DFT results

[HSE] rutile SnO2 (space group P42/mnm), F on O's site next to Ga on Sn's site, charge +1, spin 1/2, about Cs symmetry, nucleus: Sn with 6 O at 2.02 to 2.21 Å, 2.21 Å from the atom with the most spin (remark: the isotropic part lacks core polarization): smallest-magnitude principal value of the ¹¹⁹Sn hyperfine tensor = 100 MHz, intermediate-magnitude principal component of the tin-119 hyperfine interaction = 105 MHz, largest-magnitude ¹¹⁹Sn A-tensor principal component = 121 MHz